## tetragonal HfO₂:Sc,P (P42/nmc, 3.12% Sc and 3.12% P relative to all cations), no applied stress, one SQS realization with cell contents Hf₃₀ScPO₆₄
r2SCAN meta-GGA results
remark: not checked against measurements
calculated VBM–CBM gap (counting any defect levels): 5.08 eV